| Compound | Symmetry | Case | Functional | Remark | Density of states within about 0.4 eV of the Fermi level [states/eV per atom] |
|---|---|---|---|---|---|
| MoAlN2 | P3m1, trigonal | C_N center (next to 3 Al and 1 Mo), 5.56% C substitution | MS-B86bl | doubtful: the cells may differ in a second way, such as a distortion that only some of them made, so their differences needn't come from the stated change | 0.316 |